At the r2SCAN level, Cu3 Ni1 Si4 Y4 [Pmm2] shows an integrated solar absorptance A_sol of an optically flat surface of 44 %, a negative of the ratio of the real to the imaginary part of the permittivity at 633 nm of 0.71, a reflectivity at 633 nm of 60 %, an absolute reflectance anisotropy between polarizations at 633 nm of 21 points and a second-largest principal plasma energy ħω_p as a fraction of the largest of 0.91.

At the r2SCAN level, CoPtO2 [P63/mmc] shows an integrated solar absorptance A_sol of an optically flat surface of 48 % and a luminous transmittance in daylight (200 nm film) of 0.0 %.

At the r2SCAN level, Ge1 Pt3 [I4/mcm] shows an integrated solar absorptance A_sol of an optically flat surface of 42 %, a negative of the ratio of the real to the imaginary part of the permittivity at 800 nm of 0.00, a reflectivity at 800 nm of 60 %, a luminous transmittance in daylight (10 nm film) of 15 %, an absolute reflectance anisotropy between polarizations at 800 nm of 5 points and a second-largest principal plasma energy ħω_p as a fraction of the largest of 1.

At the r2SCAN level, Ca1 Sn3 [Pm3̄m] shows an integrated solar absorptance A_sol of an optically flat surface of 17 %, a negative of the ratio of the real to the imaginary part of the permittivity at 633 nm of 1.56, a reflectivity at 633 nm of 84 % and a luminous transmittance in daylight (10 nm film) of 18 %.

At the r2SCAN level, Ga2 Pt1 Zr2 [P4/mbm] shows an integrated solar absorptance A_sol of an optically flat surface of 49 %, a negative of the ratio of the real to the imaginary part of the permittivity at 633 nm of 0.00, a reflectivity at 633 nm of 48 % and a luminous transmittance in daylight (10 nm film) of 20 %.

According to r2SCAN, In3 Mo1 Nb1 S4 [P3m1] has an integrated solar absorptance A_sol of an optically flat surface of 37 %, a negative of the ratio of the real to the imaginary part of the permittivity at 633 nm of 0.62, a reflectivity at 633 nm of 55 % and a luminous transmittance in daylight (10 nm film) of 48 %.

According to r2SCAN+rVV10, Nb1 Pb2 S2 [R3m] has an integrated solar absorptance A_sol of an optically flat surface of 39 %, a negative of the ratio of the real to the imaginary part of the permittivity at 633 nm of 0.19 and a reflectivity at 633 nm of 48 %.

According to r2SCAN, Ca2 S3 Th1 [C2/m] has an integrated solar absorptance A_sol of an optically flat surface of 54 % and a luminous transmittance in daylight (200 nm film) of 5 %.

At the r2SCAN+rVV10 level, Cl4 Hf3 N2 Ti1 [Pm] shows an integrated solar absorptance A_sol of an optically flat surface of 52 %, a negative of the ratio of the real to the imaginary part of the permittivity at 633 nm of 0.00, a reflectivity at 633 nm of 47 % and an absolute reflectance anisotropy between polarizations at 633 nm of 23 points.

According to r2SCAN, Zr5ZnSb3 [P63/mcm] has an integrated solar absorptance A_sol of an optically flat surface of 45 %, a negative of the ratio of the real to the imaginary part of the permittivity at 300 nm of 0.00, a reflectivity at 300 nm of 42 %, a luminous transmittance in daylight (10 nm film) of 26 %, an absolute reflectance anisotropy between polarizations at 300 nm of 6 points and a second-largest principal plasma energy ħω_p as a fraction of the largest of 0.85.

According to r2SCAN, YPd2Tl [Fm-3m] has an integrated solar absorptance A_sol of an optically flat surface of 34 %, a negative of the ratio of the real to the imaginary part of the permittivity at 633 nm of 1.24, a reflectivity at 633 nm of 65 %, a luminous transmittance in daylight (10 nm film) of 60 %, an absolute reflectance anisotropy between polarizations at 633 nm of 0 points and a second-largest principal plasma energy ħω_p as a fraction of the largest of 1.

At the r2SCAN+rVV10 level, Ba3In9BiTe2 [I4/mmm] shows an integrated solar absorptance A_sol of an optically flat surface of 22 %, a negative of the ratio of the real to the imaginary part of the permittivity at 633 nm of 1.57, a reflectivity at 633 nm of 80 %, a luminous transmittance in daylight (10 nm film) of 31 %, an absolute reflectance anisotropy between polarizations at 633 nm of 5 points and a second-largest principal plasma energy ħω_p as a fraction of the largest of 1.